When an O atom (neighbours Ga at 1.84 Å (which has 4 O), In at 2.09 Å (5 O), In at 2.10 Å (4 O)) in InGaZnO4 (amorphous, low density, 5.53 g/cm³) (quenched sample no. 3, free of defects, convolved with a 1 eV broadening function, energies calibrated on the observed peak of ZnO) is calculated with r2SCAN with a full core hole (remark: not checked against measurements; a learned potential made the glass), the O K-edge XAS peak cross-section (1st of 2 peaks) is 0.82 Mb and the cross section at the 2nd of 2 maxima in the O K-edge NEXAFS is 1.16 Mb.
We ran r²SCAN on C on Si's site next to Ge on Si's site in alpha-quartz SiO2 (P3221) (charge +1, C1 symmetry, local vibrational mode: the 2nd highest of 2) (remark: its lab check passed, but had no case like this) and found that its harm. freq. is 1481 cm-1 and its harmonic frequency with ¹³C substituted for ¹²C at the defect C atom is 1443 cm-1.
We ran rev-vdW-DF2//r2SCAN+rVV10 on the reaction MoCl5 → MoCl4* + Cl* at a full inhibitor layer of ethanol (bound by EtOH + OH* → C2H5O* + H2O; 5.9 per nm²) on a-HfO2 slab with 6.7 surface OH per nm² (slab cell with a surface area of 1.19 nm²) (remark: not checked against measurements; a product has no bond to the surface, and might desorb; a surface atom is drawn up, over an unknown barrier; one patch of a glass that a learned potential made) and found that its reaction energy from the separated reactants to the adsorbed products is -0.94 eV.
When the reaction Hf(NEtMe)4 → C12H31HfN4* + H* (by C-H scission; Hf(NEtMe)4 = tetrakis(ethylmethylamido)hafnium) at a full inhibitor layer of pyridine (bound by pyridine → pyridine*; 2.5 per nm²), less one molecule per cell, on bare Ru(0001) surface (slab cell with a surface area of 1.57 nm²) is calculated with optB88-vdW//r2SCAN+rVV10 (remark: not checked against measurements), the transition-state energy relative to the separated reactants is -0.47 eV, the reaction barrier from the adsorbed state is 0.96 eV, the change in transition-state energy on inhibition, inhibited minus uninhibited, most favourable site on each surface is 2.15 eV and the reaction energy from the separated reactants to the adsorbed products is -0.93 eV.